1. orthorhombic vanadium manganese cobalt boride V2MnCoB4 [Pmm2, No. 25]: r2SCAN meta-GGA elastic shear modulus 187 GPa, Young modulus 450 GPa